[HSE06] corundum (Al2O3), Zn_Al-H_i pair, charge +1, spin 1/2, about C1 symmetry, nucleus: Al with 6 O at 1.83 to 2.11 Å, 1.98 Å from the atom with the most spin (remark: the isotropic part lacks core polarization): principal ²⁷Al hyperfine value (smallest in size) = -10.7 MHz, principal ²⁷Al hyperfine value (middle in size) = -13.2 MHz, principal ²⁷Al hyperfine value (largest in size) = -13.4 MHz
[HSE06] w-AlN, Ti_Al-H_i pair, charge +1, spin 1/2, about Cs symmetry, nucleus: Al with 4 N at 1.86 to 1.98 Å and 1 H at 2.08 Å, 3.07 Å from the atom with the most spin (remark: this charge is never the stable one; the isotropic part lacks core polarization): principal ²⁷Al hyperfine value (smallest in size) = 6.86 MHz, principal ²⁷Al hyperfine value (middle in size) = 7.57 MHz, principal ²⁷Al hyperfine value (largest in size) = 8.69 MHz